rev-vdW-DF2 predicts that AlHCl/Mo(110) (remark: this method missed its lab check; some starts fell apart, so it may be short-lived) has a formation energy from bulk Al and gaseous HCl of -2.82 eV.
ωB97M-V/SMD//B3LYP-D4 predicts that the intermediate in the aqueous oxidation of the Si-Si bond of Si(SiH3)(OH)2-SiH3 (a cluster model of silicon) by HO2⁻ (3 further explicit waters, etchant at 1 mol/L, multistep oxidation; at this point: adduct) has a Si–Si(leaving group) Wiberg bond index of 0.88, an IAO atomic charge at the Si centre of 1.13 e and an IAO partial charge of the leaving silicon atom of 0.27 e.
PBEsol predicts that wurtzite GaN with 16.7% Ca and 8.33% Ta on the cation sublattice (stress-free, one quasi-random Ga36Ca8Ta4N48 cell, uniform polarization reversal through the layered hexagonal structure) (remark: not checked against measurements) has a polarization reversal barrier of 295.7 meV per formula unit, a ΔE between final and initial polarization states, E_final − E_initial, with dopants kept on their original sites of 15.1 meV per formula unit and a switched charge density along c divided by two (Ps) of 122.7 μC/cm2.
HISS predicts that the As_N-V_Ga complex in wurtzite GaN in P6₃mc, hexagonal (net spin 0 μB at charge -1 and 1 μB at charge -2) (remark: the same atoms are lower as another defect; a lower electronic state was found; one charge is never the lowest (negative U); such values missed their lab check) has a Franck–Condon energy EFC in final charge state -1, from the ground-state geometry of initial charge state -2 of 0.73 eV, an electron–phonon coupling strength (Huang–Rhys factor) in charge state -1, from the geometry of charge state -2 of 20, an effective phonon frequency ħΩ for charge state -1 in the -1/-2 configuration coordinate diagram of 31 meV, a Franck–Condon energy EFC in final charge state -2, from the ground-state geometry of initial charge state -1 of 1.17 eV, an electron–phonon coupling strength (Huang–Rhys factor) in charge state -2, from the geometry of charge state -1 of 43 and an effective phonon frequency ħΩ for charge state -2 in the -1/-2 configuration coordinate diagram of 25 meV.
r2SCAN + transition-state theory with r2SCAN vibrations predicts that the Al adatom on Al-terminated CsCl-type OsAl(111) (ideal cut, lowest-energy termination) (remark: this method missed its lab check on pure metals' adatoms; this ideal face wouldn't be stable in equilibrium; uses lower magnetic states in which it wasn't relaxed) has a log10 of the defect diffusivity in cm²/s at 300 °C of -10.6.
PBE0-D3(BJ)/SMD//B3LYP-D4 gives the aqueous cleavage of the Ti-N bond of Ti(NH2)3-NHTi(NH2)3 (a cluster model of a nitrogen-rich nitride of Ti) by HF with H3O⁺ (3 further explicit waters, etchant at 1 mol/L, its parts already together, a path on which the metal first binds the new group) (remark: this method missed its lab check; the vibrations don't confirm a saddle; includes the metal's uptake of water; the metal may hold too few waters; forms with a further bridge, which can be much lower, were left out) a ΔG(separated reactants → Ti-N cleavage TS3) at 25 °C of -427.7 kJ mol⁻¹.
r2SCAN+rVV10//rev-vdW-DF2 gives solid Zr(C7H7)2Cl2 (C7H7 has SMILES C=Cc1cc[cH-]c1) (molecular crystal, space group C2/c, 2 formula units per primitive cell) (remark: the same calculation in rev-vdW-DF2 missed its lab check on differences between like compounds) an electronic sublimation energy (no vibrational corrections) of 137.1 kJ mol⁻¹ and a molar sublimation enthalpy Δ_subH_m(298 K) of 132.4 kJ mol⁻¹.
r2SCAN+rVV10 predicts that a ferroelectric Pca2_1 Hf₀.₅Zr₀.₅O₂(001) film sandwiched between W(110) electrodes under short-circuit conditions (8 cation planes thick, ordered alloy, bcc W strained to fit the film, abrupt single-domain model, polarization counted from cubic fluorite, with Ta in place of all the outermost cations and 1/2 O added for each outermost cation at its top interface, polarized away from the top interface, at the interface that the polarization points toward) (remark: not checked against measurements) has a vertical distance between the outermost film cations and the electrode's surface plane of 2.57 angstrom, a buckling of the interfacial electrode plane of 0.32 angstrom, a Bader charge summed over the near half of the electrode, per interface area of -0.03 e/nm², an average Bader charge of the film's outermost O atoms of -1.26 e and a greatest out-of-plane protrusion of the film's O atoms past its interfacial cation layer of 0.92 angstrom.
ωB97X-D3(BJ) predicts that gaseous TaF(NH2)⁻ (triplet, anion of: amidofluorotantalum) (remark: a ground state's spin is unsure) has a charge on the Ta atom from Hirshfeld population analysis (HPA) of -0.36 e, a charge on the F atom from Hirshfeld population analysis (HPA) of -0.33 e, a net Hirshfeld charge on the amido (NH2) group of -0.31 e, a Ta Hirshfeld spin population of 2.00, a F Hirshfeld spin population of 0.00 and a Hirshfeld spin population on the NH2 ligand of 0.00.
rev-vdW-DF2//r2SCAN+rVV10 predicts that W(CO)6 adsorbed on dried amorphous SiO2, with strained, exposed Si and 1.4 free OH per nm² (coverage 0.69 per nm², intact) (remark: the same calculation in r2SCAN+rVV10 missed its lab check; one small patch, and a learned potential made the glass; the surface is metastable, as it has a lower form) has a binding energy to the surface (negative if bound) of -0.52 eV.
RPBE gives the Si vacancy on Ni/Si-terminated fluorite NiSi2(110) (ideal cut) (remark: the same calculation in r2SCAN missed its lab check on pure metals' adatoms; which defect holds an off-stoichiometry is unsure; this ideal face wouldn't be stable in equilibrium) an Ea of diffusion ∥ [-110], formation energy included, stoichiometric crystal at 300 °C of 1.81 eV and a sum of formation and migration energies for diffusion across [-110], stoichiometric composition at 300 °C of 1.99 eV.
ωB97M-V//r2SCAN+rVV10 predicts that the reaction OH* + CF3COOH → O2CCF3* + H2O (surface group's replacement) on hydroxylated wurtzite ZnO(0001), with 5.6 bridging OH per nm² (1.08 nm² cell) (remark: not checked against measurements; the polar slab has an unscreened field; the product isn't quite the equation's) has an E(separated products) − E(separated reactants) of -1.22 eV, a reaction energy ΔE, separated reactants → adsorbed products (before desorption) of -2.16 eV and a ΔE_des of the gaseous product of 0.94 eV.
r2SCAN molecular dynamics predicts that the recoil ejection of SiF from the surface of chlorine-terminated silicon (100)-(2×1) with singly capped dimer atoms and 5.1 × 10¹⁴ cm⁻² of fluorine in place of chlorine (kick along the outward normal to the group SiF as a whole, which has 3 Si-Si bonds to the surface and whose Si lies 1.93 Å below the highest atom, 1.18 nm² cell at 0 K, one trajectory after a recoil of 8.482 eV) has a sphere-integrated magnetic moment on the SiF fragment after 9 fs of 0.00 Bohr magnetons, a sphere-integrated magnetic moment on the SiF fragment after 18.85 fs of 0.00 Bohr magnetons, a sphere-integrated magnetic moment on the SiF fragment after 30.7 fs of 0.17 Bohr magnetons, a sphere-integrated magnetic moment on the SiF fragment after 45.44 fs of 0.13 Bohr magnetons, a sphere-integrated magnetic moment on the SiF fragment after 61.2 fs of 0.02 Bohr magnetons and a sphere-integrated magnetic moment on the SiF fragment after 80.99 fs of 0.00 Bohr magnetons.
r2SCAN gives monolayer In₂S₃ in the α-In₂Se₃ structure (at -4% biaxial strain, relaxed from a polar start, fourfold metal below and sixfold above) (remark: not checked against measurements; another form is lower than the polar one) a VBM relative to the vacuum level above of -7.153 eV and a CB edge position vs. top vacuum level of -5.508 eV.
r2SCAN ΔSCF on HSE06 geometries gives an In atom (bonded to 5 O at 2.09 to 2.29 Å; 3.7 Å from the defect's centre; 0.4 Å into the amorphous InGaZnO4 from the interface) at an O vacancy with added H (charge +1; 2.8 Å into the amorphous SiO2 from the interface) in a stack of amorphous SiO2 on amorphous InGaZnO4 (model 2) (remark: atoms' shifts narrowly missed their lab check; one small model of the interface; atoms move off their sites) a ΔEB(In 3d) relative to the same atom in the defect-free system of 0.81 eV.
PBE0-D3(BJ)//ωB97X-D3(BJ) gives the reaction ZrClBr₃(g) → ZrClBr₂(g) + Br(g) (remark: not checked against measurements) a bond dissociation energy D_0 of 4.20 eV.